First-principles data

Formula	Case	Functional	Remark	Mean energy of the second-lowest minority-spin Mo d level in the conduction band (above the valence band edge) [eV]	Bottom of the second-lowest minority-spin Mo d level in the conduction band (above the valence band edge) [eV]	Top of the second-lowest minority-spin Mo d level in the conduction band (above the valence band edge) [eV]	Filling of the second-lowest minority-spin Mo d level in the conduction band [%]	Share on Mo of the second-lowest minority-spin Mo d level in the conduction band [%]
MgZnO2 in space group Pmc2₁ with 3.12% Mo substitution on the Mg sublattice, 6.6×10²⁰ cm⁻³	ordered alloy, periodic array of neutral dopants, at the undoped r2SCAN lattice, site symmetry 1, no spin-orbit coupling	TASK on r2SCAN geometries	not checked against measurements; another form is close in energy, and other methods may prefer it; dopant states pin the Fermi level, so the carrier count is an estimate	6.78	6.48	7.31	0.0	41